Simulation summary

Calculations on ordered In0.5Ga1.5O3 (Cm, #8) (+2.25% uniaxial strain along [010]) with PW91 yield a calculated VBM–CBM gap of 1.6 eV. Measurements on In0.5Ga1.5O3 (alloy) find a band gap of 4.55 eV (PLD film).